{"compound": "intermediate 1 in the scission of the Al-P bond of AlP (cluster model Al(OH)₂(H₂O)-PH₂) by HBr in an aqueous medium", "system": "3 further explicit waters, etchant at 1 mol/L, its parts already together, a path on which the metal first binds the new group; at this point: with the bond whole and no new group other than water on the metal", "method": "ωB97M-V/SMD//B3LYP-D4", "WBI of the Al–P bond to the leaving group": 0.30, "IAO-derived charge of the aluminum center [e]": 1.40, "IAO charge on the leaving P [e]": 0.17}